RPBE ΔSCF on r2SCAN+rVV10 geometries gives a C atom (bonded to 3 H and N) of intact adsorbed MeNH2 on clean Ru(0001) (θ = 0.99 nm⁻²) (remark: its lab check passed, but had no case like this) a core-level C 1s binding energy (from the Fermi level, calibrated to one measured line) of 285.67 eV.
PBEsol ΔSCF on r2SCAN+rVV10 geometries predicts that a C atom (bonded to 2 H, C and In; one of 3 alike) of intact adsorbed InEt3 on (101) surface of α-cristobalite SiO2 with a single-silanol density of 4.9 nm⁻² (θ = 0.61 nm⁻²) (remark: its lab check passed, but had no case like this) has a core-level C 1s binding energy (from the vacuum level of the adsorbate-free surface, calibrated to one measured line) of 288.83 eV.
HSE06 ΔSCF on r2SCAN+rVV10 geometries predicts that a C atom (bonded to 3 H and Si; one of 2 alike) of gaseous dimethoxydimethylsilane (SiMe2(OMe)2) (isolated molecular species) has a core-level C 1s binding energy (from the vacuum level, calibrated to one measured line) of 289.94 eV and a core-level C 1s binding-energy shift (relative to C bonded to 4 H in gaseous CH4) of -0.90 eV.
r2SCAN ΔSCF on r2SCAN+rVV10 geometries predicts that a C atom (in C3H9Si; bonded to 3 H and Si; one of 3 alike) of the adsorbed product of the step SiMe3(NMe2) → SiMe3* + NMe2* on bare (-111) surface of monoclinic ZrO2 (θ = 0.75 nm⁻²) (remark: its lab check passed, but had no case like this; the product may have lower forms) has a core-level C 1s binding energy (from the vacuum level of the adsorbate-free surface, calibrated to one measured line) of 289.39 eV.
PBEsol ΔSCF on r2SCAN+rVV10 geometries predicts that a C atom (in C9H10O2Ru; bonded to 2 H, C and Ru) of reacted RuCpEt(CO)2 (inserted into a surface Si-N bond) on amorphous Si3N4 with 4.3 NH2 and 4.3 NH per nm² (coverage 0.86 per nm²) (remark: its lab check passed, but had no case like this; one small patch, and a learned potential made the glass; the surface is metastable, as it has a lower form; other products may be lower) has a core-level C 1s binding energy (from the vacuum level of the adsorbate-free surface, calibrated to one measured line) of 287.53 eV.
RPBE ΔSCF on r2SCAN+rVV10 geometries predicts that a C atom (in C2H5; bonded to 2 H and C, and to Si of the surface) of reacted GaEt3 (split into C4H10Ga (on Si and Ti) and C2H5 (on Si and Ti)) on bare C54-TiSi2(001) (coverage 0.64 per nm²) (remark: its lab check passed, but had no case like this; the thin slab distorts; the surface is metastable, as it has a lower form; other products may be lower) has a core-level C 1s binding energy (from the Fermi level, calibrated to one measured line) of 284.26 eV.
PBEsol ΔSCF on r2SCAN+rVV10 geometries predicts that a C atom (bonded to O and Co, and to Co of the surface) of intact adsorbed CoCp(CO)2 on bare CoSi2(111), ending in a Si-Co-Si trilayer (coverage 0.91 per nm²) (remark: its lab check passed, but had no case like this; partly dissociated, with a bond stretched by over 18%) has a core-level C 1s binding energy (from the Fermi level, calibrated to one measured line) of 285.88 eV.
r2SCAN ΔSCF on r2SCAN+rVV10 geometries predicts that a C atom (bonded to 3 H and Si; one of 3 alike) of intact adsorbed SiMe3(OMe) on amorphous Al2O3 with 7.2 OH groups/nm² (θ = 0.90 nm⁻²) (remark: its lab check passed, but had no case like this; one small patch, and a learned potential made the glass; the surface is metastable, as it has a lower form) has a core-level C 1s binding energy (from the vacuum level of the adsorbate-free surface, calibrated to one measured line) of 289.86 eV.
r2SCAN ΔSCF on r2SCAN+rVV10 geometries predicts that a C atom (in CH3O3S; bonded to 3 H and S) of reacted MeSO3H (split into CH3O3S (on Hf) and H (on O)) on hydroxylated monoclinic HfO2(-111) surface (2.3 terminal OH/nm², 2.3 bridging OH/nm²) (θ = 0.76 nm⁻²) (remark: its lab check passed, but had no case like this; other products may be lower) has a core-level C 1s binding energy (from the vacuum level of the adsorbate-free surface, calibrated to one measured line) of 290.69 eV.
RPBE ΔSCF on r2SCAN+rVV10 geometries predicts that a C atom (bonded to 2 C and N, and to Mo of the surface) of intact adsorbed aniline on bare Mo(110) (coverage 0.89 per nm²) (remark: its lab check passed, but had no case like this) has a core-level C 1s binding energy (from the Fermi level, calibrated to one measured line) of 285.79 eV.
HSE06 ΔSCF on r2SCAN+rVV10 geometries gives a C atom (in C5H9N2, which has no bond to the surface; bonded to 3 H and N; one of 2 alike) of reacted 1,3-dimethylimidazol-2-ylidene (turned into C5H9N2 (with H from the slab, with no bond to the surface)) on Si0.5Ge0.5(100)-(2×1) slab whose dimer atoms each carry one H (θ = 0.82 nm⁻²) (remark: one random arrangement of the alloy; other products may be lower) a core-level C 1s binding energy (from the vacuum level of the adsorbate-free surface, calibrated to one measured line) of 291.05 eV.
r2SCAN ΔSCF on r2SCAN+rVV10 geometries gives a C atom (in C2H5O2; bonded to 3 H and C) of reacted acetic acid (turned into C2H5O2 (with H from the slab, on Si)) on Si(111):H with a single H on every topmost Si atom (θ = 0.87 nm⁻²) (remark: other products may be lower) a core-level C 1s binding energy (from the vacuum level of the adsorbate-free surface, calibrated to one measured line) of 290.05 eV.